Calculated properties

Task: estimate the PET-OMat-S (machine-learned potential) result for As substituting for N in MgGeN2 [I-42d] (1 in 20).
Answer: substitution energy 2.92 eV

Task: estimate the MACE-MPA-0 (machine-learned potential) result for Cu substituting for Pd in Pd3Se8 [R-3] (1 in 9).
Answer: substitution energy 0.71 eV

Task: estimate the PET-MAD-S 1.6 (machine-learned potential) result for In_Sc in ScTe [P63/mmc] (1 in 16).
Answer: substitution energy 2.01 eV

Q: What does rVV10 give for Pb_Sn (site 2 of 2) in ordered Sn0.6Ge0.4Se2 [P-3m1] (1 in 9)?
A: The substitution energy is 0.76 eV.